Simulation summary

When CaHg2Cl6 (P-1, No. 2) is calculated with r²SCAN+rVV10, the overall nucleus-to-nucleus thickness of the 2D sheet is 9.29 Å, the d_interlayer (bulk) is 9.39 Å and the closest interlayer contact distance is 3.04 Å.
When NbSeS (R3m, No. 160) is calculated with r²SCAN+rVV10, the overall nucleus-to-nucleus thickness of the 2D sheet is 3.24 Å, the relaxation strain of the exfoliated layer is 0.0 %, the d_interlayer (bulk) is 6.32 Å and the closest interlayer contact distance is 3.65 Å.
When C2H5LiO2 (Pbca) is calculated with r²SCAN+rVV10, the overall nucleus-to-nucleus thickness of the 2D sheet is 6.53 Å, the d_interlayer (bulk) is 7.88 Å and the closest interlayer contact distance is 2.28 Å.
We ran r²SCAN+rVV10 on Sr2Co3 (P-3m1) and found that its overall nucleus-to-nucleus thickness of the 2D sheet is 5.01 Å, its relaxation strain of the exfoliated layer is 0.4 %, its d_interlayer (bulk) is 8.93 Å and its closest interlayer contact distance is 4.49 Å.
We ran r²SCAN+rVV10 on Zr2TiTe6 (C2/m, No. 12) and found that its overall nucleus-to-nucleus thickness of the 2D sheet is 3.60 Å, its relaxation strain of the exfoliated layer is 0.0 %, its d_interlayer (bulk) is 6.70 Å and its closest interlayer contact distance is 3.86 Å.
We ran r²SCAN+rVV10 on C14H9LaN2O10 (P-1, No. 2) and found that its overall nucleus-to-nucleus thickness of the 2D sheet is 6.93 Å, its d_interlayer (bulk) is 6.13 Å and its closest interlayer contact distance is 1.68 Å.
We ran r²SCAN+rVV10 on KInGe2Cl8 (P-1, No. 2) and found that its overall nucleus-to-nucleus thickness of the 2D sheet is 5.46 Å, its d_interlayer (bulk) is 7.07 Å and its closest interlayer contact distance is 3.25 Å.
When C4H6N2O7SSr (P-1, No. 2) is calculated with r²SCAN+rVV10, the overall nucleus-to-nucleus thickness of the 2D sheet is 6.95 Å, the d_interlayer (bulk) is 7.26 Å and the closest interlayer contact distance is 1.71 Å.